Calculated properties

At the rev-vdW-DF2 level, the reaction Hf(HCl)(NH2)Cp2Cl* → Hf(NH2)Cp2Cl* + HCl* on Hf/N-terminated HfN(100) (remark: this method missed its lab check; an adsorbate's ring lies on the surface, and has nearly left its metal; only an estimate, as no saddle converged; a reactant or product has no intact minimum; further bonds break past the saddle) shows an activation barrier from the adsorbed reactant of 0.03 eV. According to r2SCAN on HSE06 geometries, a pair made of a substitutional La impurity at the Hf site and a substitutional P impurity at the Si site in zircon-type HfSiO4 (charge -1, spin 1/2, about C1 symmetry, nucleus: O with 1 P at 1.61 Å and 2 Hf at 2.18 to 2.30 Å, 1.61 Å from the atom with the most spin) (remark: this charge is never the stable one; in a test radical the isotropic part was over 25% off the all-electron value) has an isotropic ¹⁷O hyperfine coupling a of -38.7 MHz and an axial ¹⁷O hyperfine coupling b (A∥ = a + 2b) of -6.50 MHz. At the rev-vdW-DF2 level, interstitial fluorine just below the tungsten (100) surface (1.2 fluorine atoms per nm², in the most stable of the sites lying up to 2.15 Å under the surface) shows a largest displacement of a host atom of 1.05 Å and a strain energy of the host lattice of 2.73 eV. According to transition-state theory on rev-vdW-DF2//r2SCAN+rVV10, the reaction SnH4(g) → SnH3* + H* (dissociative adsorption) at the two atoms of one dimer (bare Ge and bare Ge) on clean Si(001)-(2×1) (cell cross-section 2.36 nm² parallel to the surface) (remark: r2SCAN+rVV10 missed its lab check on barriers) has a log10 of the rate constant of crossing the barrier in s⁻¹ (from the adsorbed state, 800 °C) of 9.9 and a log10 of the rate constant of crossing the barrier in s⁻¹ (from the adsorbed state, 1000 °C) of 10.2. At the DFT-r2SCAN level, an O atom (bonded to 3 Ga; 3.09 Å from the defect) at interstitial H (charge -1; as a hydroxyl; nearest metals Ga at 2.3 Å, Ga at 2.5 Å, Ga at 2.6 Å, Ga at 2.7 Å and Ga at 2.9 Å) in non-crystalline In-Ga oxide of metal composition In:Ga = 1:5 (remark: not checked against measurements; a learned potential made the glass; metals trap two of the electrons, and in HSE06 such forms are almost never as stable as charge +1; includes a lasting rearrangement of the glass; without the cell's charged background, about 0.2 eV higher per unit of positive charge; with the core hole its sign may differ) shows an initial-state O 1s binding-energy shift (relative to its element's mean in the defect-free film) of -0.66 eV and an initial-state O 1s binding-energy shift (relative to the same atom without the defect) of -0.04 eV. According to DFT-HSE06, a pair made of substitutional Ge and substitutional Pt in diamond cubic Si (total magnetic moment 0 μB for q = 0 and 1 μB for q = -1) (remark: the spin is unsure; the pair isn't bound at some charges; other motions may carry the capture; the carrier changes its orbital on the way; such barriers missed their lab check, and real ones can be far lower) has a Marcus capture barrier (hole capture at charge -1) of 1.09 eV. According to optB88-vdW on rev-vdW-DF2 geometries, an ordered monolayer of the carboxylic acid C13H23F3O2 (R-COOH → RCOO* + ½ H2, R = 12,12,12-trifluorododecyl) on adsorbate-free Ag(111) surface (remark: not checked against measurements; a small difference, which magnifies errors) has a reaction energy per added molecule (on going from 3.47 to 3.97 per nm², negative if favourable) of -1.9 eV and a reaction energy per added molecule (on going from 3.97 to 4.63 per nm², negative if favourable) of -1.7 eV. According to r2SCAN+rVV10, the band of the bend of OH bonded to two Hf (mixed with the antisymmetric Hf-O stretch of OH bonded to two Hf; the 5th highest in wavenumber of 5 such; one mode per cell) at the reacting site before the step O-HfCl3* + H2O → O-HfCl2(OH)* + HCl (earlier: HfCl4 binds at O-H and loses Cl as HCl) on HfO2 (amorphous, surface OH: 6.7 nm⁻²) (cell covering 1.2 square nanometres) (remark: such values missed their lab check in r2SCAN+rVV10; one small patch, and a learned potential made the glass) has a harmonic wavenumber of 604 cm-1. At the DFT-r2SCAN level, cleavage fracture on a (0001) plane decorated with Ta_Ru substitutional defects in Ru (P63/mmc) (tantalum sheet concentration 5.26/nm², equivalent to 1 in every 3 primitive planar cells, neutral supercell, split at an interlayer distance of 2.13 Å) shows a rigid separation energy (at a rigid opening of 2.2 Å) of 5.234 J/m² and a rigid separation energy (rigidly separated, far apart) of 5.748 J/m². According to ωB97M-V/SMD//B3LYP-D4 with no outer waters, [Pb(C2HO4)(H2O)2]⁺(aq) (distorted seesaw, singlet, ligand bound by 2 carboxyl O, protonated at carboxyl O; ligand, in any protonation state: oxalate) has a HOMO energy of -10.495 eV, a LUMO energy (may be a diffuse state) of 0.271 eV, a continuum solvation energy of -393.8 kJ/mol and a dipole moment (about the center of mass) of 10.98 D. At the RPBE at r2SCAN's lattice level, Al on Ga's site next to a vacancy of Ga in wurtzite GaN (P63mc) (charge -1, C1 symmetry) shows a bond length Al-N (the shortest at the defect) of 1.822 Å. At the DFT-r2SCAN level, an O atom (bonded to 3 Ga; 3.71 Å from the defect) at an O vacancy (charge 0; the missing O was bonded to 3 Ga; nearest metals Ga at 1.4 Å, Ga at 1.7 Å, Ga at 2.5 Å, Ga at 3.3 Å and Ga at 3.4 Å) in a-Ga2O3 (remark: such values missed their lab check; a learned potential made the glass) shows a quadrupole coupling C_Q of ¹⁷O of 5.51 MHz and a field-gradient asymmetry η of 0.24. At the DFT-r2SCAN level, C on S's site next to a vacancy of W in 2H-WS2 (P63/mmc) (2H polytype, at the measured lattice, charge -2, C1 symmetry, local vibrational mode: the 3rd highest of 4) shows a share of the mode's kinetic energy (on the defect's C) of 0.90, a share of the mode's kinetic energy (on a W 2.13 Å from the defect's C) of 0.05 and an angle of the motion from the c axis (for the defect's C) of 86 degrees. According to r2SCAN+rVV10//rev-vdW-DF2, Al(C2H5)3 adsorbed on Al-terminated Al3Ti(110) precovered with 10.0 Cl per nm² (1.4 nm² of surface per periodic cell) (remark: the same calculation in rev-vdW-DF2 missed its lab check on clean surfaces; the surface itself rearranges; the layer has a lower arrangement that the search missed; may include a further rebuilding of the surface) has an adsorption energy (negative if bound) of -0.80 eV. At the DFT-HSE06 level, a pair made of a substitutional N impurity at the O site and a substitutional Sc impurity at the Mg site in B1 MgO (minimum-energy configuration at every charge state) (remark: the supercell may bias an open shell's anisotropy; not checked against measurements) shows a lowest principal value of the elastic dipole (positive if it expands the crystal) (charge +1, Fermi level at the valence band top) of 4.2 eV, a middle principal value of the elastic dipole (positive if it expands the crystal) (charge +1, Fermi level at the valence band top) of 8.3 eV and a highest principal value of the elastic dipole (positive if it expands the crystal) (charge +1, Fermi level at the valence band top) of 10.6 eV. According to PBEsol ΔSCF on r2SCAN+rVV10 geometries, an N atom (in C10H29N5Ta; bonded to 2 C and Ta, and to Si of the surface; N-C 1.50 to 1.51 Å, N-Ta 2.25 Å, N-surface Si 1.84 Å) of reacted Ta(NMe2)5 (split into C8H23N4Ta (on N and Si), H (on N) and C2H6N (on Si)) on adsorbate-free β-Si3N4(0001) (surface concentration Γ = 0.67 nm⁻²) (remark: not checked against measurements; the surface is metastable, as it has a lower form; other products may be lower) has a core-level N 1s binding-energy shift (relative to N bonded to 2 C and Ta in gaseous Ta(NMe2)5, a mean over 5 such atoms) of 2.20 eV. According to r2SCAN+rVV10, a free-standing (111) film of 5 cation layers cut from non-polar orthorhombic (Pbcn) Hf0.5Zr0.5O2 (indexed on a 4.9 × 5.7 × 5.2 Å cell, Hf and Zr in alternate planes, with 2 × (O replaced by 2 F) on each face per 48 Å² cell) (remark: not checked against measurements) has a spacing between cation layers 1 and 2 (counted from the face with the higher vacuum level) of 3.057 Å, a spacing between cation layers 2 and 3 (counted from the face with the higher vacuum level) of 3.042 Å, a spacing between cation layers 3 and 4 (counted from the face with the higher vacuum level) of 3.041 Å and a spacing between cation layers 4 and 5 (counted from the face with the higher vacuum level) of 3.054 Å. According to HSE06 on r2SCAN geometries, Si3Ge (P-4m2) with Mn on 6.25% of the Ge sites (7.5×10²⁰ cm⁻³) (ordered alloy, periodic array of neutral dopants, at the undoped r2SCAN lattice, no spin-orbit coupling) (remark: not checked against measurements; unreliable, as the coarse k-mesh may polarize the carriers falsely; its carriers are neither clearly free nor bound) has a magnetic moment per dopant of 3 μB, a magnetic moment on Mn of 3.83 μB and a magnetic moment on Mn's neighbors of -0.40 μB. According to r2SCAN+rVV10 on rev-vdW-DF2 geometries, an ordered monolayer of the phosphonic acid C2H7O3P (R-PO(OH)2 → RPO3H* + ½ H2, R = ethyl) on clean NiAl(110) surface (surface density 3.46 molecules per nm², 2 in each cell) (remark: this kind of calculation missed its lab check; such changes were mostly too negative) has a change in work function on coating of -1.83 eV. According to DD-PBE0, substitutional F on the O site in amorphous Ga-Zn-O (Ga:Zn = 5:1) (at an O site with original Ga–O bond lengths of 1.79, 1.88 and 1.91 Å) (remark: a learned potential made the glass; not checked against measurements; one site in one model; it settled at another place or with other bonds) has a Fermi level, counted upwards from the conduction band minimum, at which the ion takes two electrons and parts into a neutral O vacancy and a distant ion (charge +1) of -1.03 eV. According to PBEsol at r2SCAN's lattice, a pair made of a substitutional S impurity at the O site and a Zn monovacancy in B4 ZnO (charge -2, Cs symmetry, local vibrational mode: the 3rd highest of 4 found about its light atoms, mainly a stretch of Zn-S, in a phonon gap) (remark: its lab check passed, but had no case like this) has a harmonic wavenumber of 314 cm-1. According to r2SCAN+rVV10, a Mo atom (in Cl4MoO; bonded to O and 4 Cl, and to N and 2 Ta of the surface) of reacted MoOCl4 (split into Cl4Mo (on N and Ta) and O (on Ta)) on adsorbate-free cubic-phase TaN(100) with structural distortion (surface concentration Γ = 0.65 nm⁻²) (remark: the thin slab distorts; the surface is metastable, as it has a lower form; other products may be lower) has a bond length Mo-O of 2.13 Å, a shortest bond length Mo-Cl of 2.38 Å, a longest bond length Mo-Cl of 2.53 Å, a bond length Mo-N (to the surface) of 2.19 Å, a shortest bond length Mo-Ta (to the surface) of 2.73 Å and a longest bond length Mo-Ta (to the surface) of 2.74 Å. At the CCSD(T)//ωB97X-D3(BJ) level, the gas-phase abstraction SiH2Cl2 + GeH3 → SiH2Cl + GeH3Cl (remark: the same calculation in ωB97M-V missed its lab check on activation energies; its basis overbinds saddles with such heavy atoms, so the barrier is probably too low) shows an activation enthalpy at 298 K (from separated reactants, doublet path) of 100.4 kJ/mol. At the DFT-r2SCAN level, AlAs (F-43m) with Cd on 3.12% of the Al sites (6.8×10²⁰ cm⁻³) (periodic array of neutral dopants, at the undoped r2SCAN lattice, no spin-orbit coupling) (remark: the same calculation in HSE06 missed its lab check) shows a computed change in the band gap (undoped host with as many holes in jellium) of 0.025 eV, an optical effective mass (undoped host with as many holes in jellium) of 0.554 m_e and a unscreened plasma energy (undoped host with as many holes in jellium) of 1.30 eV. According to HSE06 on r2SCAN geometries, an O atom (bonded to 2 In and 2 Ga at 1.89 to 2.40 Å) in a-In–Ga–Zn–O with cation ratio In:Ga:Zn = 2:3:1 (melt-quench model no. 6, without defects) (remark: such values missed their lab check; a learned potential made the glass) has a quadrupole coupling C_Q of ¹⁷O of 4.33 MHz. At the CCSD(T)//ωB97X-D3(BJ) level, the reaction WF4(NH2)(g) + e⁻ → WF3(NH2)⁺(g) + F(g) + 2e⁻ (remark: not checked against measurements) shows a thermochemical threshold energy at 0 K of 13.08 eV. According to DD-r2SCAN, a pair made of substitutional As and a C vacancy in diamond (C) (total magnetic moment 1 μB for q = 0 and 0 μB for q = -1) (remark: such values missed their lab check) has a vertical emission energy if radiative (electron capture at charge 0) of 4.04 eV, a vertical photoionization energy (electron release from charge -1) of 4.22 eV, a vertical emission energy if radiative (hole capture at charge -1) of 1.37 eV and a vertical photoionization energy (hole release from charge 0) of 1.55 eV. At the PBEsol on r2SCAN geometries level, a substitutional Co impurity at the Ti site in TiSi (Pnma) (remark: not checked against measurements) shows a solution energy (against bulk Co and bulk Ti) of 2.31 eV. At the DD-PBE0 on r2SCAN geometries level, an added Ni atom in a-GeO2 (averaged over the lowest-energy site in each cell) (remark: not checked against measurements; a learned potential made the glass) shows a transition level above valence band (+2/0) of 4.73 eV. At the DD-r2SCAN level, a pair made of a substitutional Al impurity at the Si site and a substitutional C impurity at the Si site in low quartz (SiO2) (total magnetic moment 1 μB for q = 0 and 0 μB for q = -1) (remark: such values missed their lab check) shows a relaxation energy (charge 0, from the geometry of charge -1) of 2.22 eV and a relaxation energy (charge -1, from the geometry of charge 0) of 2.67 eV. According to HSE06 ΔSCF on r2SCAN+rVV10 geometries, a surface O atom (bonded to Ta, and to Zr of the adsorbate; 1.0 Å below the adsorbate-free surface's top heavy atom) beside the adsorbed product of the step O-Zr(C5H5)(NMe2)2* + H2O → O-Zr(C5H5)(NMe2)(OH)* + HNMe2 (earlier: ZrCp(NMe2)3 binds at O-H and loses NMe2 as HNMe2) on a-Ta2O5 functionalized with OH at 4.7 groups/nm² (surface concentration Γ = 0.79 nm⁻²) (remark: its lab check passed, but had no case like this; one small patch, and a learned potential made the glass; the surface is metastable, as it has a lower form; the product may have lower forms) has a core-level O 1s binding energy (from the vacuum level of the adsorbate-free surface, calibrated to one measured line) of 534.63 eV and a core-level O 1s binding-energy shift (relative to the substrate's own line) of -0.68 eV. According to DFT-r2SCAN, wurtzite GaN with Sr on 8.33% of the cation sites and Zr on 8.33% of the cation sites (stress-free, one quasi-random Ga40Sr4Zr4N48 cell) (remark: not checked against measurements) has a longitudinal sound speed along c at open circuit of 7.13 km/s.